amorphous Ga-Zn oxide (Ga:Zn = 1:1), Ga atom (bonded to 5 O at 1.88 to 2.08 Å), defect-free, quenched sample 6 / HSE06 on r2SCAN geometries (remark: such values missed their lab check; a learned potential made the glass) / quadrupole coupling C_Q of ⁷¹Ga: -13.2 MHz
amorphous InGaZnO4 of low density (4.75 g/cm³), Ga atom (bonded to 4 O; 3.56 Å from the defect) at interstitial H (charge -1; as a hydroxyl; nearest metals In at 2.5 Å, Zn at 2.7 Å, Zn at 2.7 Å, In at 3.6 Å and Ga at 3.6 Å) / r²SCAN (remark: such values missed their lab check; a learned potential made the glass; metals trap two of the electrons, and in HSE06 such forms are almost never as stable as charge +1) / quadrupole coupling C_Q of ⁷¹Ga: -10.4 MHz / field-gradient asymmetry η: 0.79
amorphous In-Ga-Zn-O (In:Ga:Zn = 1:3:2), Ga atom (bonded to 4 O; 3.22 Å from the defect) at an O vacancy holding two H (charge 0; as two H on metals; the missing O was bonded to 1 Ga and 3 Zn; nearest metals Zn at 1.7 Å, Zn at 2.0 Å, Ga at 2.3 Å, Zn at 2.9 Å and Ga at 3.2 Å) / r²SCAN (remark: such values missed their lab check; a learned potential made the glass) / quadrupole coupling C_Q of ⁷¹Ga: -19.4 MHz / field-gradient asymmetry η: 0.44
a-GaZnO (Ga:Zn = 5:1), Ga atom (bonded to 4 O at 1.83 to 1.98 Å), quenched sample no. 8, free of defects / HSE06 on r2SCAN geometries (remark: such values missed their lab check; a learned potential made the glass) / quadrupole coupling C_Q of ⁷¹Ga: -26.9 MHz
amorphous In-Ga-Zn-O (In:Ga:Zn = 2:3:1), Ga atom (neighbours O at 1.84, 1.84 and 1.86 Å; H at 1.67 Å; nearest metal Ga at 3.01 Å; 1.67 Å from the defect) at interstitial H (charge -1; as H on metal; nearest metals Ga at 1.7 Å, Zn at 1.7 Å, Ga at 2.5 Å, In at 3.5 Å and In at 3.6 Å) / r²SCAN (remark: such values missed their lab check; a learned potential made the glass; usually not the lowest form at this charge; includes a lasting rearrangement of the glass) / quadrupole coupling C_Q of ⁷¹Ga: -21.4 MHz / field-gradient asymmetry η: 0.72
a-InGaO (In:Ga = 1:5), Ga atom (bonded to 5 O; 2.32 Å from the defect) at an O vacancy (charge +2; the missing O was bonded to 4 Ga; nearest metals Ga at 2.2 Å, Ga at 2.3 Å, Ga at 3.1 Å, Ga at 3.1 Å and Ga at 3.1 Å) / r²SCAN (remark: such values missed their lab check; a learned potential made the glass; includes a lasting rearrangement of the glass) / quadrupole coupling C_Q of ⁷¹Ga: -20.2 MHz / field-gradient asymmetry η: 0.31
amorphous Ga-Zn oxide (Ga:Zn = 1:2), Ga atom (bonded to 4 O; 3.35 Å from the defect) at an O vacancy holding one H (charge -1; as H on metal; the missing O was bonded to 1 Ga and 3 Zn; nearest metals Ga at 1.8 Å, Zn at 2.1 Å, Zn at 2.2 Å, Zn at 2.8 Å and Zn at 3.2 Å) / r²SCAN (remark: such values missed their lab check; a learned potential made the glass; metals trap two of the electrons, and in HSE06 such forms are almost never as stable as charge +1) / quadrupole coupling C_Q of ⁷¹Ga: 21.0 MHz / field-gradient asymmetry η: 0.56
amorphous In-Ga oxide (In:Ga = 1:1), Ga atom (bonded to 4 O at 1.82 to 1.88 Å), defect-free, quenched sample 5 / r²SCAN (remark: such values missed their lab check; a learned potential made the glass) / quadrupole coupling C_Q of ⁷¹Ga: 34.0 MHz / field-gradient asymmetry η: 0.43
a-GaZnO (Ga:Zn = 2:1), Ga atom (bonded to 4 O at 1.84 to 1.87 Å), quenched sample no. 7, free of defects / r²SCAN (remark: such values missed their lab check; a learned potential made the glass) / quadrupole coupling C_Q of ⁷¹Ga: -15.4 MHz / field-gradient asymmetry η: 0.73
amorphous In-Ga-Zn oxide (In:Ga:Zn = 3:2:1), Ga atom (with a share of the trapped electrons; neighbours O at 1.86, 1.89 and 1.92 Å; nearest metal In at 2.62 Å; 2.09 Å from the defect) at an O vacancy holding one H (charge -1; as H on metal; the missing O was bonded to 2 In, 1 Ga and 1 Zn; nearest metals Ga at 2.1 Å, In at 2.1 Å, Zn at 2.5 Å, In at 2.5 Å and In at 3.6 Å) / r²SCAN (remark: such values missed their lab check; a learned potential made the glass; metals trap two of the electrons, and in HSE06 such forms are almost never as stable as charge +1; includes a lasting rearrangement of the glass) / quadrupole coupling C_Q of ⁷¹Ga: 37.0 MHz / field-gradient asymmetry η: 0.15
a-InGaO (In:Ga = 2:1), Ga atom (bonded to 5 O at 1.84 to 2.09 Å), quenched sample no. 4, free of defects / HSE06 on r2SCAN geometries (remark: such values missed their lab check; a learned potential made the glass) / quadrupole coupling C_Q of ⁷¹Ga: 24.0 MHz
a-Ga2O3, Ga atom (bonded to 4 O at 1.76 to 1.91 Å), quenched sample no. 5, free of defects / r²SCAN (remark: such values missed their lab check; a learned potential made the glass) / quadrupole coupling C_Q of ⁷¹Ga: -24.6 MHz / field-gradient asymmetry η: 0.60
amorphous In-Ga oxide (In:Ga = 1:2), Ga atom (bonded to 4 O; to 5 O without the defect; 2.53 Å from the defect) at an O vacancy holding two H (charge +2; as one H on metal and a hydroxyl; the missing O was bonded to 1 In and 2 Ga; nearest metals Ga at 1.9 Å, In at 2.2 Å, Ga at 2.5 Å, Ga at 2.8 Å and Ga at 3.6 Å) / r²SCAN (remark: such values missed their lab check; a learned potential made the glass) / quadrupole coupling C_Q of ⁷¹Ga: 31.2 MHz / field-gradient asymmetry η: 0.39
amorphous In-Ga-Zn-O (In:Ga:Zn = 1:4:1), Ga atom (bonded to 5 O at 1.88 to 2.04 Å), quenched sample no. 3, free of defects / HSE06 on r2SCAN geometries (remark: such values missed their lab check; a learned potential made the glass) / quadrupole coupling C_Q of ⁷¹Ga: -14.6 MHz
amorphous In-Ga-Zn oxide (In:Ga:Zn = 2:1:1), Ga atom (with a share of the trapped electrons; neighbours O at 1.94, 2.04 and 2.04 Å; H at 1.73 Å; nearest metal In at 2.66 Å; 1.53 Å from the defect) at an O vacancy holding one H (charge -1; as H on metal; the missing O was bonded to 1 In, 1 Ga and 1 Zn; nearest metals Ga at 1.5 Å, In at 1.9 Å, Zn at 2.4 Å, Ga at 3.4 Å and Ga at 3.6 Å) / HSE06 on r2SCAN geometries (remark: such values missed their lab check; a learned potential made the glass; it may ionize in a larger cell; metals trap two of the electrons, and in HSE06 such forms are almost never as stable as charge +1) / quadrupole coupling C_Q of ⁷¹Ga: 15.4 MHz / field-gradient asymmetry η: 0.74
amorphous In-Ga-Zn-O (In:Ga:Zn = 5:1:3), Ga atom (bonded to 4 O; 3.44 Å from the defect) at interstitial H (charge -1; as H on metal; nearest metals In at 2.0 Å, In at 2.0 Å, Zn at 2.6 Å, Zn at 3.0 Å and Ga at 3.2 Å) / LAK on r2SCAN geometries (remark: such values missed their lab check; a learned potential made the glass; usually not the lowest form at this charge) / quadrupole coupling C_Q of ⁷¹Ga: -7.4 MHz
a-InGaO (In:Ga = 3:1), Ga atom (bonded to 4 O; 2.79 Å from the defect) at interstitial H (charge -1; as H on metal; nearest metals In at 1.8 Å, In at 1.9 Å, Ga at 2.8 Å, In at 3.1 Å and In at 3.4 Å) / LAK on r2SCAN geometries (remark: such values missed their lab check; a learned potential made the glass; usually not the lowest form at this charge) / quadrupole coupling C_Q of ⁷¹Ga: 18.7 MHz
a-GaZnO (Ga:Zn = 1:5), Ga atom (bonded to 4 O at 1.81 to 1.87 Å) (the 3rd highest in coupling of 3 such), quenched sample no. 6, free of defects / r²SCAN (remark: such values missed their lab check; a learned potential made the glass) / quadrupole coupling C_Q of ⁷¹Ga: -15.1 MHz / field-gradient asymmetry η: 0.59